DFT results

We ran r²SCAN on hexagonal Fe3Nb2Zn [P63/mmc] and found that its interband part of Im ε(ω) at a photon energy of 0.5 eV is 115, its interband part of Im ε(ω) at a photon energy of 0.75 eV is 66, its interband part of Im ε(ω) at a photon energy of 1 eV is 48, its interband part of Im ε(ω) at a photon energy of 1.25 eV is 44, its interband part of Im ε(ω) at a photon energy of 1.5 eV is 37 and its interband part of Im ε(ω) at a photon energy of 2 eV is 27. When tetragonal Ga2Sc2Sn [P4/mbm] is calculated with r²SCAN, the interband part of Im ε(ω) at a photon energy of 0.5 eV is 75, the interband part of Im ε(ω) at a photon energy of 0.75 eV is 51, the interband part of Im ε(ω) at a photon energy of 1 eV is 31, the interband part of Im ε(ω) at a photon energy of 1.25 eV is 41, the interband part of Im ε(ω) at a photon energy of 1.5 eV is 28 and the interband part of Im ε(ω) at a photon energy of 2 eV is 26. When tetragonal Cu2GaGeLa [P4/nmm] is calculated with r²SCAN, the interband part of Im ε(ω) at a photon energy of 0.5 eV is 64, the interband part of Im ε(ω) at a photon energy of 0.75 eV is 31, the interband part of Im ε(ω) at a photon energy of 1 eV is 23, the interband part of Im ε(ω) at a photon energy of 1.25 eV is 16, the interband part of Im ε(ω) at a photon energy of 1.5 eV is 13 and the interband part of Im ε(ω) at a photon energy of 2 eV is 14. We ran r²SCAN on tetragonal Co2HfSi2 [I4/mmm] and found that its interband part of Im ε(ω) at a photon energy of 0.5 eV is 43, its interband part of Im ε(ω) at a photon energy of 0.75 eV is 35, its interband part of Im ε(ω) at a photon energy of 1 eV is 28, its interband part of Im ε(ω) at a photon energy of 1.25 eV is 21, its interband part of Im ε(ω) at a photon energy of 1.5 eV is 18 and its interband part of Im ε(ω) at a photon energy of 2 eV is 17. When Hf3ZrRh2 [P4mm] is calculated with r²SCAN, the interband part of Im ε(ω) at a photon energy of 0.5 eV is 71, the interband part of Im ε(ω) at a photon energy of 0.75 eV is 44, the interband part of Im ε(ω) at a photon energy of 1 eV is 27, the interband part of Im ε(ω) at a photon energy of 1.25 eV is 21, the interband part of Im ε(ω) at a photon energy of 1.5 eV is 23 and the interband part of Im ε(ω) at a photon energy of 2 eV is 25. We ran r²SCAN on orthorhombic Al2GaIr2NiZr3 [Amm2] and found that its interband part of Im ε(ω) at a photon energy of 0.5 eV is 51, its interband part of Im ε(ω) at a photon energy of 0.75 eV is 24, its interband part of Im ε(ω) at a photon energy of 1 eV is 25, its interband part of Im ε(ω) at a photon energy of 1.25 eV is 28, its interband part of Im ε(ω) at a photon energy of 1.5 eV is 36 and its interband part of Im ε(ω) at a photon energy of 2 eV is 24. When monoclinic Au3GaInSn [P21/m] is calculated with r²SCAN, the interband part of Im ε(ω) at a photon energy of 3 eV is 8.3 and the interband part of Im ε(ω) at a photon energy of 5 eV is 4.0. We ran r²SCAN on orthorhombic PtRh2Zn8 [Immm] and found that its interband part of Im ε(ω) at a photon energy of 3 eV is 8.6 and its interband part of Im ε(ω) at a photon energy of 5 eV is 8.8. We ran r²SCAN on monoclinic As2LiNa2 [C2/m] and found that its interband part of Im ε(ω) at a photon energy of 3 eV is 4.7 and its interband part of Im ε(ω) at a photon energy of 5 eV is 6.6. When tetragonal Ag3GeSr [P4/nmm] is calculated with r²SCAN, the interband part of Im ε(ω) at a photon energy of 3 eV is 6.4 and the interband part of Im ε(ω) at a photon energy of 5 eV is 3.8. When monoclinic Hf2SbTe2 [P21/m] is calculated with r2SCAN+rVV10, the interband part of Im ε(ω) at a photon energy of 3 eV is 9.9 and the interband part of Im ε(ω) at a photon energy of 5 eV is 8.8. When tetragonal SeZr2 [P4/nmm] is calculated with r²SCAN, the interband part of Im ε(ω) at a photon energy of 3 eV is 10 and the interband part of Im ε(ω) at a photon energy of 5 eV is 8.9. When monoclinic Ca2S4ScY [P2/m] is calculated with r²SCAN, the interband part of Im ε(ω) at a photon energy of 0.5 eV is 1.6, the interband part of Im ε(ω) at a photon energy of 0.75 eV is 0.90, the interband part of Im ε(ω) at a photon energy of 1 eV is 2.3, the interband part of Im ε(ω) at a photon energy of 1.25 eV is 6.8, the interband part of Im ε(ω) at a photon energy of 1.5 eV is 3.2 and the interband part of Im ε(ω) at a photon energy of 2 eV is 1.8. When Sr2Pd5Ga5 [Pmmm] is calculated with r²SCAN, the interband part of Im ε(ω) at a photon energy of 0.5 eV is 101, the interband part of Im ε(ω) at a photon energy of 0.75 eV is 63, the interband part of Im ε(ω) at a photon energy of 1 eV is 32, the interband part of Im ε(ω) at a photon energy of 1.25 eV is 18, the interband part of Im ε(ω) at a photon energy of 1.5 eV is 12 and the interband part of Im ε(ω) at a photon energy of 2 eV is 9.8. When tetragonal GeLaRh2Si [I4mm] is calculated with r²SCAN, the interband part of Im ε(ω) at a photon energy of 3 eV is 13 and the interband part of Im ε(ω) at a photon energy of 5 eV is 9.1. When tetragonal Ga2Hf2Pd [P4/mbm] is calculated with r²SCAN, the interband part of Im ε(ω) at a photon energy of 0.5 eV is 39, the interband part of Im ε(ω) at a photon energy of 0.75 eV is 19, the interband part of Im ε(ω) at a photon energy of 1 eV is 22, the interband part of Im ε(ω) at a photon energy of 1.25 eV is 24, the interband part of Im ε(ω) at a photon energy of 1.5 eV is 21 and the interband part of Im ε(ω) at a photon energy of 2 eV is 21.